- MoW2 (I4/mmm), on the lattice of NbW2: WC average DOS within approximately ±0.2 eV of the Fermi level 0.534 states/eV per atom, mean Fermi velocity ⟨v_F⟩ 7.002 10⁵ m/s
- Ru2Al3 intermetallic (No. 139): DFT (LDA) average DOS within approximately ±0.2 eV of the Fermi level 0.269 states/eV per atom